First-principles data

| compound | space group | system | method | remark | result |
|---|---|---|---|---|---|
| splitting of surface-bound ScCl3 into surface-bound ScCl2 and Cl on the Al/Sc-terminated (111) face of Al3Sc already carrying 16.4 adsorbed aluminum atoms per square nanometer | - | 1.16 nm² cell | harmonic transition-state theory on rev-vdW-DF2 | this method missed its lab check on clean surfaces' barriers; the barrier may be too high, as the path starts above the reactants' lowest state; the surface itself rearranges; the layer rearranges into a lower form than its reference; may be too fast, as any rise to the separated fragments isn't counted | reactive sticking coefficient at 300 °C (log10) 0.0 |
| Ga2O3 (amorphous) | - | O atom (bonded to 3 Ga; 2.73 Å from the defect) at an O vacancy holding two H (charge +2; as one H on metal and a hydroxyl; the missing O was bonded to 3 Ga; nearest metals Ga at 1.8 Å, Ga at 1.9 Å, Ga at 2.4 Å, Ga at 3.1 Å and Ga at 3.5 Å) | LAK on r2SCAN geometries | such values missed their lab check; a learned potential made the glass | nuclear quadrupole coupling constant C_Q of ¹⁷O 5.66 MHz |
| vacant O site near the interface of orthorhombic-phase Hf0.5Zr0.5O2(100) on amorphous SiO2 | - | 0.3 Å into the orthorhombic Hf0.5Zr0.5O2 from interface 1, total charge 0, reaction: the O vacancy + H2 → 2 H on its cations | HISS + transition-state theory with a kT/h prefactor | one path at one site in one model; the bonds that change differ from those named; the reactants have a lower arrangement; not checked against measurements | decadic logarithm of the forward rate constant in 1/s, corrected for zero-point energy, at 125 °C 1.5; decadic logarithm of the forward rate constant in 1/s, corrected for zero-point energy, at 400 °C 6.4 |
| amorphous In-Ga-Zn oxide (In:Ga:Zn = 3:1:2) | - | O atom (neighbours Zn at 1.98 Å (which has 4 O), In at 2.16 Å (5 O), In at 2.17 Å (6 O), In at 2.59 Å (5 O)), defect-free, quenched sample 2, 1 eV broadening, energy scale calibrated to ZnO's measured peak | r2SCAN with half a core hole | such values missed their lab check; a learned potential made the glass | O K-edge absorption onset at a cross section of 0.25 Mb 530.88 eV; O K-edge XAS centroid (528–548 eV) 538.50 eV; 1st peak energy in O K-XANES (of 4 peaks) 532.5 eV; O K-edge NEXAFS peak energy (2nd peak out of 4) 534.2 eV; position of the 3rd of 4 oxygen K-edge X-ray absorption peaks 536.8 eV; 4th peak energy in O K-XANES (of 4 peaks) 545.5 eV |
| step *Rh(acac)3 → *Rh(CH3C(O)CHC(CH2)O)(acac)2 + *H on the (211) facet of rhodium | - | acac: acetylacetonate | harmonic transition-state theory on rev-vdW-DF2 | this method missed its lab check on barriers | 200 °C forward rate constant, log10(k/s⁻¹) 9.2; 300 °C forward rate constant, log10(k/s⁻¹) 9.6; 400 °C forward rate constant, log10(k/s⁻¹) 9.9; log10 of the reverse reaction rate per site in s⁻¹ at unit coverages and 300 °C -6.5; reactive sticking coefficient at 300 °C (log10) 0.0 |
| reaction MoCl* + H* → Mo* + HCl* on Mo(111) | - | - | rev-vdW-DF2 | freeing the products takes more than this barrier; the saddle is mainly another motion than the bond's breaking; a reactant or product has no intact minimum | r(Mo···Cl) of the scissile bond in the transition structure 4.01 Å; Cl-H bond length in the transition state (forming bond) 1.31 Å; rigid-slab imaginary frequency at the first-order saddle point, given as a positive number 157 cm^-1; net adsorbate charge at the transition state from Bader analysis -0.22 e; change in forward activation energy on including zero-point energy 0.00 eV |
| bare ruthenium(0001) | - | inhibitor layer of pentanenitrile (bound by BuCN → C5H8N* + ½ H2), 1.57 nm² cell | r2SCAN+rVV10 | this method missed its lab check on layers' densities and losses | ΔE per molecule added, θ = 0 → 0.6 nm⁻² -1.81 eV; ΔE per molecule added, θ = 0.6 → 1.3 nm⁻² -1.67 eV; ΔE per molecule added, θ = 1.3 → 1.9 nm⁻² -1.40 eV; ΔE per molecule added, θ = 1.9 → 2.5 nm⁻² -1.13 eV; ΔE per molecule added, θ = 2.5 → 3.2 nm⁻² 0.31 eV |
| hydrolytic cleavage of the silicon–carbon bond in Si(OH)3-CH2SiH3 (a molecular model for SiC or SiCO) by H3O⁺ in aqueous acid | - | no further explicit waters, etchant at 1 mol/L, direct path with no adduct | ωB97M-V/C-PCM//B3LYP-D4 | this method missed its lab check; with so few waters the separated reactants lie too high, so the etchant seems too reactive | G_rel of the reactant complex (RC) at 25 °C, with the infinitely separated reactants set to zero -13.9 kJ/mol; Gibbs free energy of the first transition state (H transfer) relative to the separated reactants at 25 °C 102.6 kJ/mol; ΔG(INT) vs. separated reactants (bond intact, 25 °C) 61.2 kJ/mol; Gibbs energy of the second transition state relative to the separated reactants (Si-O forms and Si-C breaks, 25 °C) 67.6 kJ/mol; ΔG of the product complex vs. separated reactants (25 °C) -41.2 kJ/mol |
| indium gallium zinc oxide InGaZnO4 | P2/m, monoclinic | F_i, Ga and Zn ordered in rows, charge -1, Cs symmetry, local vibrational mode: the 3rd highest of 3, mostly of atoms other than the defect's F | HSE06 at r2SCAN's lattice | its lab check passed, but had no case like this; may lie within the host's longitudinal optical band | vibrational frequency in the harmonic approximation 733 cm^-1 |
| aqueous cleavage of the B-O bond of B(OH)2-OPO(OH)2 (a cluster model of borophosphosilicate glass) by HF with H3O⁺ | - | 3 further explicit waters, etchant at 1 mol/L, its parts already together, associative path | ωB97M-V/C-PCM//B3LYP-D4 | this method missed its lab check; the change with temperature is unreliable | log₁₀(k_TST/s⁻¹) per bond (80 °C, [preassociated etchant] = 1 M) 4.9 |
| gas-phase ligand exchange Ir(acac)(CO)2 + Si2H6 → IrH(CO)2 + CH3C(O)CHC(CH3)OSiH2SiH3 | - | acac: acetylacetonate | ωB97M-V//ωB97X-D3(BJ) | - | Eckart tunneling coefficient of the highest-lying transition state at 100 °C 1; Eckart tunneling coefficient of the highest-lying transition state at 200 °C 1; Eckart tunneling coefficient of the highest-lying transition state at 300 °C 1; Eckart tunneling coefficient of the highest-lying transition state at 400 °C 1 |
| the transition state in the aqueous cleavage of the Mo-O bond of MoO2(OH)-OMoO2OH (a cluster model of MoO3) by OH⁻ | - | 3 further explicit waters, etchant at 1 mol/L, hydrolysis; at this point: Mo-O breaks | B3LYP-D4/C-PCM | - | Mo(central)–O(leaving) bond length 2.913 Å; unsigned wavenumber of the imaginary mode 46 cm^-1 |
| gas-phase reaction CH3CH(CH3)CHC(CH3)CH3 → CH3C(CH3)CHC(CH3)CH3 + H | - | - | PBE0-D3(BJ) | not checked against measurements | molar reaction enthalpy at 298 K 332.6 kJ/mol; reaction entropy change, ΔSr, at 298 K and 1 bar 124 J/(mol K) |
| HF-dosed m-ZrO2(-111), initially clean, at an uptake of 5.3 HF nm⁻² | - | reaction HF(g) → HF(surface, split or whole), 1.33 nm² cell | rev-vdW-DF2//r2SCAN+rVV10 | not checked against measurements; a rebuilt layer, which a real surface needn't reach | average reaction energy from zero to this coverage -1.67 eV; mean ΔE_rxn from 3.0 nm⁻² up to this coverage -1.54 eV |
| adsorbate cyclo[CH2CH2CH2CHCH] on a Ti5Si3(0001) slab with Si and Ti both in the terminating layer | - | - | r2SCAN+rVV10//rev-vdW-DF2 | the same calculation in rev-vdW-DF2 missed its lab check; run without spin, with rev-vdW-DF2's change with spin added; the program warned about an electronic state | adsorption energy (negative values indicate binding) -2.15 eV; reaction energy of formation from gaseous CH4 and gaseous H2 3.27 eV |
| wurtzite AlN | - | N_i-N_i pair, charge 0 | r²SCAN | - | Bader charge of one N atom 3.1 Å from the defect center -2.39 e; Bader charge of one N atom 3.2 Å from the defect center -2.37 e; Bader charge of one Al atom 3.3 Å from the defect center 2.40 e; Bader charge of one Al atom 4.1 Å from the defect center 2.39 e |
| CHC_ad → C2_ad + H_ad on TiSi2(021) (C49 phase, Si termination, axes b > c > a) | - | - | optB88-vdW//rev-vdW-DF2 | not checked against measurements | surface reaction energy ΔE, each adsorbate in its own cell 0.40 eV |
| 6-atom molybdenum cluster on the (111) surface of platinum | - | unreacted with the surface | RPBE | the same calculation in r2SCAN+rVV10 missed its lab check; rests on an intact structure that is metastable against reacting with the surface | energy of the heaped or upright form less the flat-lying form 0.33 eV |
| β-Si3N4(0001) with 6.0 OH and 6.0 NH per nm² | - | reaction O-H* + HfCp2Cl2 → O-Hf(C5H5)Cl2* + CpH (HfCp2Cl2 = dichlorobis(cyclopentadienyl)hafnium), 1.50 nm² cell | rev-vdW-DF2//r2SCAN+rVV10 | not checked against measurements; the slab has a lower form | reaction energy from the separated reactants to the adsorbed products -0.49 eV; net reaction energy with reactants and products at infinite separation -0.42 eV; by-product desorption energy 0.08 eV |
| an isolated pair of neutral C and Ta atoms | - | lowest electronic state found | scalar-relativistic r2SCAN | - | E(next) − E(lowest) for the electron configurations found at R = 0.2 Å 0.06 eV; E(next) − E(lowest) for the electron configurations found at R = 0.25 Å 0.68 eV; E(next) − E(lowest) for the electron configurations found at R = 0.45 Å 0.97 eV; E(next) − E(lowest) for the electron configurations found at R = 0.5 Å 0.29 eV; E(next) − E(lowest) for the electron configurations found at R = 0.6 Å 0.56 eV; E(next) − E(lowest) for the electron configurations found at R = 0.9 Å 0.32 eV |
| tetragonal (P42/nmc) Hf0.5Zr0.5O2 co-doped with Y on 12.5% and Ge on 6.25% of the cation sites, with compensating vacancies on 3.12% of the O sites | - | stress-free, one quasi-random Hf13Zr13Y4Ge2O62 cell | DFT-LDA | not checked against measurements | shortest axis of the pseudocubic unit cell 5.035 Å; bpc (apc ≤ bpc ≤ cpc) 5.069 Å; longest pseudocubic lattice parameter 5.084 Å |
| PF5 on hydroxylated α-cristobalite SiO2(101) with 4.9 Q3 silanols per nm² | - | coverage 0.61 per nm², reacted: split into POHF4 (with OH from the surface, unbound) and F (on Si), 1 P-F bond opened | HSE06-D3//r2SCAN+rVV10 | the same calculation in r2SCAN+rVV10 missed its lab check; other products may be lower | energy of reactive adsorption from the gas phase, negative for exothermic adsorption -1.11 eV |
| C in place of one Si atom 3.0 Å below the Co/Si-terminated CoSi(100) surface | - | C relaxes off the site | BEEF-vdW on rescaled rev-vdW-DF2 geometries | the same calculation in rev-vdW-DF2 missed its lab check on pure metals; the clean slab may be magnetic | substitutional defect formation energy (μ_C from gaseous CH4 minus 2 H2, μ_Si from bulk solid Si) 4.93 eV |
| neutral Tc atom interacting with a neutral Ag atom in vacuum | - | lowest electronic state found, relative to the separate atoms | scalar-relativistic Hartree-Fock | not checked against measurements | interaction energy at a separation of 2.4 Å 0.357 eV |